{"formula": "Rb3TaSe4", "sg": "Pnma", "xc": "r2SCAN+rVV10", "density [g/cm³]": 4.49, "energy above competing phases [meV/atom]": -171, "cohesive energy [eV/atom]": 4.06}
{"formula": "Sc5GeSe5", "sg": "C2/m", "case": "(010) facet", "xc": "r²SCAN", "remark": "on (010), next to Ge and Sc", "barrier to splitting adsorbed H2 in r2SCAN [eV]": 0.94, "barrier to splitting gaseous H2 in r2SCAN [eV]": 0.742, "energy of H2's fragments side by side in r2SCAN [eV]": 0.70, "transition-state energy for splitting H2 in r2SCAN [eV]": 0.74}
{"formula": "K4BeAs2", "sg": "R-3m", "xc": "HSE06+D3", "net moment [μB per atom]": 0.0}
{"formula": "Nb5Cu4Si4", "sg": "I4/m", "xc": "r²SCAN", "net moment [μB per atom]": 0.0}